Simulation summary

Task: estimate the LDA result for half-Heusler TiCoSb.
Answer: volume per atom 15.9 Å3/atom

Task: estimate the PBEsol result for Li2MgI4 (space group No. 74).
Answer: volume per atom 29.3 Å3/atom

Q: What does rev-vdW-DF2 give for HfPtO4 (space group No. 65) (initialized in the P2/m phase)?
A: The volume per atom is 11.8 Å3/atom.

Q: What does r²SCAN give for CoNiAl4O8 (space group No. 216) (remark: not the ground state)?
A: The volume per atom is 9.4 Å3/atom.

Task: estimate the PET-OMat-S (machine-learned potential) result for MoMnGe (space group No. 189) (remark: doubtful: it relaxed to a cell whose proportions differ from the given one's by over 8%).
Answer: volume per atom 14.1 Å3/atom

Task: estimate the r²SCAN result for PbTi2SnO6 (space group No. 225) (8 GPa).
Answer: volume per atom 11.7 Å3/atom

Q: What does rev-vdW-DF2 give for Ti3PtS4Te4 (space group P2/m)?
A: The volume per atom is 23.3 Å3/atom.

Q: What does PET-OMat-S (machine-learned potential) give for PdNi3GeSi3 (space group No. 146)?
A: The volume per atom is 12.7 Å3/atom.

Q: What does r²SCAN give for Pd2MnGa (space group Fm-3m) (at 20 GPa)?
A: The volume per atom is 13.2 Å3/atom.

Q: What does MACE-MPA-0 (machine-learned potential) give for MgTiCdGa (space group No. 47) ((010)-plane biaxial strain: -1%)?
A: The volume per atom is 17.8 Å3/atom.

Q: What does MACE-MPA-0 (machine-learned potential) give for Ba2LaAcO4I2 (space group No. 6) (Amm2 configuration, 53% heteroatomic pairs)?
A: The volume per atom is 27.3 Å3/atom.

Task: estimate the OFR2 result for CoV (space group No. 221) (+0.5% [110] uniaxial strain).
Answer: volume per atom 11.8 Å3/atom

Task: estimate the r²SCAN result for Hf5Zn3 (space group No. 123).
Answer: volume per atom 19.0 Å3/atom

Q: What does SevenNet-0 (machine-learned potential) give for CaBiAsO6 (space group P312)?
A: The volume per atom is 13.7 Å3/atom.

Task: estimate the MACE-MPA-0 (machine-learned potential) result for Ni5AgIn9 (space group No. 157) ((0001)-plane biaxial strain: +2%).
Answer: volume per atom 19.6 Å3/atom

Task: estimate the r2SCAN+rVV10 result for ordered ZrS1.5Se0.25Te0.25 (space group No. 156).
Answer: volume per atom 24.2 Å3/atom